HSE06 predicts that Ba2Zn3Sn in Pmm2 has a calculated band gap of 0.00 eV.

HSE06 predicts that rock-salt LuSe in Fm-3m has a calculated band gap of 0.00 eV.

LDA+U gives Sr3Fe2O5 in Immm a calculated band gap of 0.00 eV.

HSE06 gives NbRh3 in Pm-3m (+1.5% biaxial strain in the (110) plane) a calculated band gap of 0.00 eV.

HISS+SOC predicts that Fr2Tl3InCl6 in Amm2 has a calculated band gap of 3.34 eV.

HSE06 gives Ga4NP2As in Cm ((001)-plane biaxial strain: +2.4%, cell clamped out of plane) a calculated band gap of 0.37 eV.

PBE0 gives PbHg4Se2Te3 in R3m a calculated band gap of 0.52 eV.

AM05 predicts that NaAlSnTe3Se in P1 has a calculated band gap of 1.32 eV.

PBEsol+DMFT gives TiAg in Pmma (+2.4% equibiaxial strain in (010)) a calculated band gap of 0.00 eV.

r2SCAN predicts that NiPtF6 in R-3 (-1.5% equibiaxial strain in (10-10)) has a calculated band gap of 2.19 eV.

r2SCAN gives Sr2CaSnTe3Se in Pm a calculated band gap of 2.03 eV.

HISS predicts that gallium antimonide in P4_2/mnm has a calculated band gap of 0.88 eV. Experimentally, GaSb (sphalerite, F-43m) has a band gap of 0.68 eV (298 K).

HSE06 predicts that cobalt aluminide in Pmmn (remark: doubtful: it relaxed to a cell whose proportions differ from the given one's by over 8%) has a calculated band gap of 0.00 eV. Experimentally, CoAl (Pm-3m) has a band gap of 0 eV (metallic, no gap).

LDA gives AsSCl in P3m1 (fixed SbSCl cell) a calculated band gap of 1.02 eV.

PBEsol gives RbCsPtF6 in P312 a calculated band gap of 2.64 eV.

rVV10 gives Pb5SnS5Te in P3m1 (remark: doubtful: the gap is so narrow that the bands may be crossed or inverted) a calculated band gap of 0.13 eV.